DFT results

* MgP<sub>2</sub>SnS<sub>6</sub>, two-dimensional structure: r2SCAN meta-GGA ionization potential 5.90 eV
* tetragonal Mn<sub>6</sub>Ni<sub>2</sub>CN [P4/mmm]: revPBE net spin moment 1.75 μ_B/atom
* ZrGeSi4N8 [Pm]: GGA-PBEsol calculated E<sub>g</sub>^dir 2.642 eV
* rhombohedral Hf<sub>2</sub>WMo<sub>2</sub>C<sub>5</sub> [R-3m], -2% biaxial strain parallel to (0001): PET-OMat-S (machine-learned potential) mean atomic volume 11.0 Å³ per atom
* orthorhombic In<sub>2</sub>AlAsSb<sub>2</sub> [Imm2], -3% biaxial strain parallel to (001): DFT-LDA half-trace of the in-plane stress tensor (compression negative) -2.515 GPa
* cubic GeHfO<sub>3</sub> [Pm-3m]: HSE06@PBE calculated band-gap energy 2.77 eV
* monoclinic Li<sub>7</sub>Mn<sub>4</sub>RhO<sub>12</sub> [C2]: HSE06 hybrid DFT maximum site-projected spin moment 3.705 μB
* rhombohedral CuAlF<sub>4</sub> [R-3m]: GGA-PBE ΔE<sub>f</sub> -2.27 eV atom⁻¹